Bi1 In1 Te2 (space group #166) by DFT (r2SCAN) → V/N 34 Å³/atom